At the DFT-r2SCAN level, ScHfZr5Ti in Amm2, orthorhombic shows a crystallographic density D_x of 6.673 g cm⁻³, an average nearest-neighbor distance of 3.116 Å, a unit-cell parameter a of 5.050 Å, a cell length b of 6.447 Å, a unit-cell edge length c of 11.12 Å and an average bond length from Zr to its 12 closest atoms of 3.178 Å.

According to DFT-r2SCAN, Ti4Rh8NiPd3 in I4/mmm, tetragonal has a crystallographic density D_x of 10.34 g cm⁻³, an average nearest-neighbor distance of 2.653 Å, a unit-cell parameter a of 7.741 Å, a unit-cell edge length c of 7.463 Å, an average bond length from Ni to its 12 closest atoms of 2.666 Å and an average bond length from Pd to its 12 closest atoms of 2.717 Å.

According to DFT-r2SCAN, ZrTi3Nb2Sb2 in I4mm, tetragonal has a crystallographic density D_x of 7.292 g cm⁻³, an average nearest-neighbor distance of 2.900 Å, a unit-cell parameter a of 4.996 Å, a unit-cell edge length c of 12.12 Å, an average bond length from Ti to its 10 closest atoms of 2.938 Å and an average bond length from Zr to its 10 closest atoms of 2.960 Å.

According to DFT-PBEsol, La6Li6BiSb7 in R3, rhombohedral has a crystallographic density D_x of 6.603 g cm⁻³, an average nearest-neighbor distance of 2.823 Å, a unit-cell parameter a of 14.03 Å, a unit-cell edge length c of 8.572 Å, an average bond length from Bi to its 3 closest atoms of 2.774 Å and an average bond length from Sb to its 3 closest atoms of 2.743 Å.

At the DFT-PBEsol level, La4SeS3O4 in Cm, monoclinic shows a crystallographic density D_x of 5.728 g cm⁻³, an average nearest-neighbor distance of 2.303 Å, a unit-cell parameter a of 5.900 Å, a cell length b of 13.24 Å, a unit-cell edge length c of 5.897 Å and a conventional unit-cell parameter β of 90.06 °.

At the DFT-r2SCAN level, IrNiCuAg4 in Cm, monoclinic shows a crystallographic density D_x of 11.84 g cm⁻³, an average nearest-neighbor distance of 2.616 Å, a unit-cell parameter a of 9.416 Å, a cell length b of 2.707 Å, a unit-cell edge length c of 8.223 Å and a conventional unit-cell parameter β of 93.67 °.

At the r2SCAN+rVV10 level, NiO (nickel(II) oxide) in I4/mmm, tetragonal shows a crystallographic density D_x of 6.807 g cm⁻³, an average nearest-neighbor distance of 2.088 Å and an average bond length from Ni to its 3 closest atoms of 2.088 Å. When NiO (Fm-3m) is measured, the density is 6.72 g/cm³ (298 K).

At the r2SCAN+D3(BJ) level, Hf3TaS2Te5Se in Pm, monoclinic shows a crystallographic density D_x of 7.588 g cm⁻³, an average nearest-neighbor distance of 2.667 Å, a unit-cell parameter a of 9.129 Å, a cell length b of 3.762 Å, a unit-cell edge length c of 9.543 Å and a conventional unit-cell parameter β of 90.99 °.

At the DFT-PBEsol level, Li4MgZnCd2As4 in I-42m, tetragonal shows a crystallographic density D_x of 4.628 g cm⁻³, an average nearest-neighbor distance of 2.612 Å, a unit-cell parameter a of 6.137 Å, a unit-cell edge length c of 12.23 Å, an average bond length from Mg to its 4 closest atoms of 2.656 Å and an average bond length from Zn to its 4 closest atoms of 2.564 Å.

According to DFT-r2SCAN, Ru5Ni3Ir3Co in Imm2 has a crystallographic density D_x of 14.20 g cm⁻³, an average nearest-neighbor distance of 2.584 Å, a unit-cell parameter a of 3.674 Å, a cell length b of 10.98 Å, a unit-cell edge length c of 7.634 Å and an average bond length from Ir to its 12 closest atoms of 2.629 Å.

At the DFT-HSE06 level, Pb8S2Te5Se in P2/m, monoclinic shows a crystallographic density D_x of 7.976 g cm⁻³, an average nearest-neighbor distance of 3.119 Å, a unit-cell parameter a of 7.752 Å, a cell length b of 4.478 Å, a unit-cell edge length c of 14.85 Å and a conventional unit-cell parameter β of 99.99 °.

At the DFT-r2SCAN level, Hf2Cu2SnSiAsP in I212121 shows a crystallographic density D_x of 9.271 g cm⁻³, an average nearest-neighbor distance of 2.576 Å, a unit-cell parameter a of 5.254 Å, a cell length b of 5.260 Å, a unit-cell edge length c of 19.10 Å and an average bond length from As to its 8 closest atoms of 2.638 Å.

According to DFT-r2SCAN, HfZr5MnZn5 in Imm2 has a crystallographic density D_x of 7.868 g cm⁻³, an average nearest-neighbor distance of 2.809 Å, a unit-cell parameter a of 4.666 Å, a cell length b of 13.90 Å, a unit-cell edge length c of 6.615 Å and an average bond length from Zr to its 14 closest atoms of 3.046 Å.

According to DFT-r2SCAN, Ta2MoZn2 in P4/mbm (remark: doubtful) has a crystallographic density D_x of 12.43 g cm⁻³ and an average nearest-neighbor distance of 2.496 Å.

At the DFT-r2SCAN level, Cu8AgPd5In6Sn4 in Pm, monoclinic shows a crystallographic density D_x of 8.437 g cm⁻³, an average nearest-neighbor distance of 2.557 Å, a unit-cell parameter a of 7.549 Å, a cell length b of 4.372 Å, a unit-cell edge length c of 14.02 Å and a conventional unit-cell parameter β of 100.5 °.

At the r2SCAN+D3(BJ) level, Zr3SnS8 in Cm, monoclinic shows a crystallographic density D_x of 3.896 g cm⁻³, an average nearest-neighbor distance of 2.558 Å, a unit-cell parameter a of 24.43 Å, a cell length b of 3.664 Å, a unit-cell edge length c of 6.382 Å and a conventional unit-cell parameter β of 104.5 °.

At the DFT-r2SCAN level, CoIrGe2 in P21 shows a crystallographic density D_x of 11.92 g cm⁻³, an average nearest-neighbor distance of 2.343 Å, an average bond length from Co to its 13 closest atoms of 2.737 Å and an average bond length from Ir to its 13 closest atoms of 2.760 Å.

At the DFT-r2SCAN level, Bi4AlGa3O12 in P2 shows a crystallographic density D_x of 7.593 g cm⁻³, an average nearest-neighbor distance of 1.901 Å, a unit-cell parameter a of 5.128 Å, a cell length b of 9.951 Å, a unit-cell edge length c of 5.417 Å and a conventional unit-cell parameter β of 90.36 °.

According to DFT-PBEsol, Cd4Zn6TeS3Se6 in Pm, monoclinic has a crystallographic density D_x of 5.293 g cm⁻³, an average nearest-neighbor distance of 2.435 Å, a unit-cell parameter a of 7.059 Å, a cell length b of 4.088 Å, a unit-cell edge length c of 16.90 Å and a conventional unit-cell parameter β of 97.89 °.

At the DFT-HSE06 level, Cs4CuAgAs2 in C2/m shows a crystallographic density D_x of 4.829 g cm⁻³, an average nearest-neighbor distance of 3.071 Å, a unit-cell parameter a of 8.014 Å, a cell length b of 11.23 Å, a unit-cell edge length c of 6.520 Å and a conventional unit-cell parameter β of 90.88 °.

At the DFT-r2SCAN level, Ca2Ag2BiSb in Pmc21, orthorhombic shows a crystallographic density D_x of 6.731 g cm⁻³, an average nearest-neighbor distance of 2.997 Å, a unit-cell parameter a of 4.625 Å, a cell length b of 8.591 Å, a unit-cell edge length c of 7.782 Å and an average bond length from Sb to its 9 closest atoms of 3.092 Å.

At the DFT-r2SCAN level, Ba4GeTeIBr in P2/m, monoclinic shows a crystallographic density D_x of 4.627 g cm⁻³, an average nearest-neighbor distance of 3.366 Å, a unit-cell parameter a of 8.488 Å, a cell length b of 4.941 Å, a unit-cell edge length c of 8.668 Å and a conventional unit-cell parameter β of 109.3 °.

At the DFT-r2SCAN level, Sc2Ni3SnGe in Pm, monoclinic shows a crystallographic density D_x of 6.879 g cm⁻³, an average nearest-neighbor distance of 2.549 Å, a unit-cell parameter a of 7.439 Å, a cell length b of 4.248 Å, a unit-cell edge length c of 7.443 Å and a conventional unit-cell parameter β of 110.2 °.

According to DFT-r2SCAN, Sn6SiGe3 in Imm2, orthorhombic has a crystallographic density D_x of 5.400 g cm⁻³, an average nearest-neighbor distance of 2.601 Å, a unit-cell parameter a of 4.364 Å, a cell length b of 21.96 Å, a unit-cell edge length c of 6.150 Å and an average bond length from Si to its 4 closest atoms of 2.479 Å.